Calculated properties

gaseous MoF5(hmds), name: (bis(trimethylsilyl)amido)pentafluoromolybdenum by ωB97X-D3(BJ) -> max. bond angle F-Mo-N 179 °